{"formula": "In5Se8", "sg": "F-43m", "xc": "r2SCAN+rVV10", "imaginary part of the interband dielectric function averaged over 800–2500 nm": 2.7, "mean absorption cross section per unit volume of a small sphere in water at wavelengths from 700 to 1350 nm [μm² per μm³]": 4.2, "mean absorption cross section per unit volume of a small sphere in water at wavelengths from 400 to 700 nm [μm² per μm³]": 3.8}
{"formula": "Ta2Ru", "sg": "I4/mmm", "xc": "r²SCAN", "imaginary part of the interband dielectric function averaged over 800–2500 nm": 34.5, "mean absorption cross section per unit volume of a small sphere in water at wavelengths from 700 to 1350 nm [μm² per μm³]": 5.3, "mean absorption cross section per unit volume of a small sphere in water at wavelengths from 400 to 700 nm [μm² per μm³]": 8.6}
{"formula": "V-phase Sc2AlSi2", "xc": "r2SCAN+rVV10", "imaginary part of the interband dielectric function averaged over 800–2500 nm": 26.1, "mean absorption cross section per unit volume of a small sphere in water at wavelengths from 700 to 1350 nm [μm² per μm³]": 4.8, "mean absorption cross section per unit volume of a small sphere in water at wavelengths from 400 to 700 nm [μm² per μm³]": 10.7}
{"formula": "Sr3Pt2Sn2", "sg": "Pbcm", "xc": "r²SCAN", "imaginary part of the interband dielectric function averaged over 800–2500 nm": 23.3, "mean absorption cross section per unit volume of a small sphere in water at wavelengths from 700 to 1350 nm [μm² per μm³]": 5.5, "mean absorption cross section per unit volume of a small sphere in water at wavelengths from 400 to 700 nm [μm² per μm³]": 23.3}
{"formula": "Mg2Pd2Ga", "sg": "Immm", "xc": "r²SCAN", "imaginary part of the interband dielectric function averaged over 800–2500 nm": 16.9, "mean absorption cross section per unit volume of a small sphere in water at wavelengths from 700 to 1350 nm [μm² per μm³]": 6.5, "mean absorption cross section per unit volume of a small sphere in water at wavelengths from 400 to 700 nm [μm² per μm³]": 22.9}
{"formula": "Ti4Pd15Au", "sg": "P4/mmm", "xc": "r²SCAN", "imaginary part of the interband dielectric function averaged over 800–2500 nm": 34.2, "mean absorption cross section per unit volume of a small sphere in water at wavelengths from 700 to 1350 nm [μm² per μm³]": 2.2, "mean absorption cross section per unit volume of a small sphere in water at wavelengths from 400 to 700 nm [μm² per μm³]": 8.7}
{"formula": "HfSiS", "sg": "P4/nmm", "xc": "r²SCAN", "imaginary part of the interband dielectric function averaged over 800–2500 nm": 11.1, "mean absorption cross section per unit volume of a small sphere in water at wavelengths from 700 to 1350 nm [μm² per μm³]": 6.3, "mean absorption cross section per unit volume of a small sphere in water at wavelengths from 400 to 700 nm [μm² per μm³]": 11.9}
{"formula": "Nb7Mo5", "sg": "P4/mmm", "xc": "r²SCAN", "imaginary part of the interband dielectric function averaged over 800–2500 nm": 33.8, "mean absorption cross section per unit volume of a small sphere in water at wavelengths from 700 to 1350 nm [μm² per μm³]": 4.1, "mean absorption cross section per unit volume of a small sphere in water at wavelengths from 400 to 700 nm [μm² per μm³]": 10.8}